Relaxed structures from a DFT study of the ligand transfer Cl* + Al(CH3)3 → CH3* + AlCl(CH3)2, which hands CH3 to a top Cu atom (originally bonded to 4 Cl) on CuCl2(001)

They can include metastable forms and reference structures, such as a clean host or a free molecule. Learned potentials proposed many of the starting structures, and made any amorphous part.

A slab (AlC3Cl60Cu30H9, net moment 28 μB), relaxed in r2SCAN+rVV10 with the first 30 atoms held:
103
Lattice="13.0369 0 0 -2.5868 12.7777 0 0 0 27.5" pbc="T T F"
Cl 9.778 0.508 6
Cl 6.129 1.36 6
Cl 2.48 2.212 6.001
Cl 11.868 3.064 6
Cl 8.219 3.916 6
Cl 4.57 4.767 6.001
Cl 0.921 5.619 6
Cl 10.309 6.471 6
Cl 6.66 7.323 6.001
Cl 3.011 8.175 6
Cl -0.638 9.027 6
Cl 8.75 9.879 6
Cl 5.101 10.73 6
Cl 1.452 11.582 6
Cl -2.197 12.434 6.001
Cu 4.473 0.582 7.36
Cu 0.824 1.434 7.36
Cu 10.212 2.286 7.36
Cu 6.563 3.138 7.36
Cu 2.914 3.989 7.36
Cu -0.735 4.841 7.36
Cu 8.653 5.693 7.36
Cu 5.004 6.545 7.36
Cu 1.355 7.397 7.36
Cu 10.743 8.249 7.36
Cu 7.094 9.1 7.36
Cu 3.445 9.952 7.36
Cu -0.204 10.804 7.36
Cu 9.184 11.656 7.36
Cu 5.535 12.508 7.36
Cl 12.188 0.666 8.705
Cl 8.562 1.499 8.721
Cl 4.911 2.355 8.719
Cl 1.259 3.21 8.718
Cl 10.644 4.063 8.716
Cl 6.999 4.914 8.716
Cl 3.347 5.768 8.715
Cl -0.301 6.62 8.717
Cl 9.08 7.478 8.719
Cl 5.432 8.332 8.714
Cl 1.789 9.176 8.716
Cl -1.865 10.028 8.713
Cl 3.889 11.725 8.722
Cl 0.231 12.58 8.718
Cl 7.549 10.857 8.805
Cu 7.646 10.844 11.211
Cl 9.764 11.39 11.637
Cl 5.916 12.218 11.641
Cl 4.901 0.24 11.731
Cl 10.639 1.971 11.728
Cl 6.961 2.814 11.72
Cl 3.322 3.657 11.745
Cl -0.31 4.53 11.74
Cl 9.067 5.375 11.735
Cl 5.397 6.18 11.726
Cl 1.768 7.088 11.745
Cl 11.14 7.931 11.733
Cl 3.85 9.644 11.739
Cl 0.21 10.468 11.746
Cl 1.263 1.138 11.753
Cl 7.427 8.685 11.825
Cu 4.16 11.498 12.993
Cu 12.637 0.331 13.108
Cu 9.036 1.17 13.121
Cu 5.311 2.049 13.082
Cu 1.67 2.9 13.121
Cu 11.064 3.759 13.09
Cu 7.425 4.571 13.098
Cu 3.773 5.428 13.099
Cu 0.113 6.307 13.104
Cu 9.508 7.141 13.119
Cu 5.826 7.98 13.133
Cu 2.16 8.882 13.082
Cu -1.515 9.73 13.073
Cu 0.605 12.274 13.072
H 6.776 10.153 13.985
Cl 7.329 0.39 14.406
Cl 3.673 1.251 14.447
Cl 9.39 3.001 14.429
Cl -1.047 11.508 14.43
Cl 8.285 12.393 14.383
Cl 0.017 2.118 14.478
Cl 5.755 3.803 14.458
Cl 2.124 4.681 14.472
Cl 11.516 5.513 14.47
Cl 7.905 6.291 14.503
Cl 4.241 7.217 14.465
Cl 0.555 8.076 14.469
Cl 9.939 8.907 14.467
C 6.231 9.367 14.494
Cl 2.632 10.634 14.462
H 5.256 9.639 14.882
H 6.834 8.757 15.159
H 10.237 10.712 16.796
Al 8.259 12.352 16.791
Cl 6.649 10.886 16.933
H 9.238 1.567 17.035
H 10.918 2.13 17.027
H -2.232 12.369 17.062
C 10.008 11.657 17.293
C 10.249 1.339 17.375
H 10.032 11.476 18.372
H 10.247 1.361 18.469

A slab (AlC3Cl60Cu30H9, net moment 28 μB), relaxed in r2SCAN+rVV10 with the first 30 atoms held:
103
Lattice="13.0369 0 0 -2.5868 12.7777 0 0 0 27.5" pbc="T T F"
Cl 9.778 0.508 6
Cl 6.129 1.36 6
Cl 2.48 2.212 6.001
Cl 11.868 3.064 6
Cl 8.219 3.916 6
Cl 4.57 4.767 6.001
Cl 0.921 5.619 6
Cl 10.309 6.471 6
Cl 6.66 7.323 6.001
Cl 3.011 8.175 6
Cl -0.638 9.027 6
Cl 8.75 9.879 6
Cl 5.101 10.73 6
Cl 1.452 11.582 6
Cl -2.197 12.434 6.001
Cu 4.473 0.582 7.36
Cu 0.824 1.434 7.36
Cu 10.212 2.286 7.36
Cu 6.563 3.138 7.36
Cu 2.914 3.989 7.36
Cu -0.735 4.841 7.36
Cu 8.653 5.693 7.36
Cu 5.004 6.545 7.36
Cu 1.355 7.397 7.36
Cu 10.743 8.249 7.36
Cu 7.094 9.1 7.36
Cu 3.445 9.952 7.36
Cu -0.204 10.804 7.36
Cu 9.184 11.656 7.36
Cu 5.535 12.508 7.36
Cl 12.189 0.665 8.708
Cl 8.562 1.499 8.721
Cl 4.911 2.356 8.719
Cl 1.258 3.211 8.718
Cl 10.643 4.064 8.717
Cl 6.999 4.914 8.717
Cl 3.346 5.768 8.715
Cl -0.302 6.62 8.717
Cl 9.08 7.478 8.719
Cl 5.43 8.334 8.713
Cl 1.787 9.178 8.715
Cl -1.866 10.028 8.713
Cl 3.889 11.726 8.721
Cl 0.231 12.581 8.719
Cl 7.542 10.862 8.803
Cu 7.647 10.826 11.188
Cl 5.926 12.212 11.643
Cl 4.902 0.239 11.722
Cl 6.971 2.812 11.726
Cl 3.331 3.652 11.732
Cl -0.31 4.519 11.747
Cl 5.398 6.194 11.722
Cl 1.773 7.073 11.741
Cl 11.152 7.917 11.738
Cl 3.841 9.641 11.716
Cl 0.214 10.459 11.745
Cl 9.754 11.371 11.667
Cl 1.262 1.123 11.755
Cl 10.656 1.951 11.752
Cl 9.081 5.355 11.751
Cl 7.433 8.666 11.798
Cu 4.137 11.5 12.968
Cu 12.64 0.31 13.137
Cu 9.04 1.161 13.131
Cu 5.309 2.047 13.077
Cu 1.68 2.896 13.109
Cu 11.086 3.731 13.121
Cu 7.443 4.557 13.116
Cu 3.772 5.422 13.09
Cu 0.117 6.298 13.105
Cu 9.537 7.118 13.135
Cu 5.827 7.978 13.104
Cu 2.15 8.884 13.062
Cu -1.507 9.723 13.08
Cu 0.597 12.277 13.061
H 6.505 10.275 13.788
Cl 7.312 0.387 14.393
Cl 3.672 1.251 14.44
C 6.234 9.407 14.382
Cl -1.036 11.506 14.43
Cl 0.029 2.124 14.466
Cl 9.397 2.98 14.461
Cl 5.754 3.804 14.455
Cl 2.138 4.68 14.469
Cl 11.527 5.501 14.482
Cl 7.901 6.297 14.504
Cl 4.272 7.22 14.455
Cl 0.566 8.065 14.467
Cl 9.967 8.875 14.478
Cl 2.638 10.622 14.454
Cl 8.314 12.372 14.463
H 7.083 8.975 14.906
H 5.345 9.534 14.992
H 5.875 11.939 16.716
H 6.792 10.412 16.84
Al 8.427 12.375 16.862
H 10.544 2.131 16.973
Cl 10.121 11.122 17.241
C 6.72 11.443 17.195
H 12.255 1.795 17.316
C 11.233 1.446 17.471
H 6.545 11.418 18.274
H 11.025 1.475 18.544
